DFT results

HSE06 predicts that a fluorine–niobium defect pair (F_{i}–Nb_{Hf}) in monoclinic HfO2 in P21/c (charge +1, spin 1/2, about C1 symmetry, nucleus: Hf with 7 O at 2.06 to 2.27 Å and 1 F at 2.23 Å, 2.2 Å from the atom with the most spin) (remark: the isotropic part lacks core polarization) has a principal ¹⁷⁷Hf hyperfine value (smallest in size) of -6.42 MHz, a principal ¹⁷⁷Hf hyperfine value (middle in size) of -9.33 MHz and a principal ¹⁷⁷Hf hyperfine value (largest in size) of -9.99 MHz.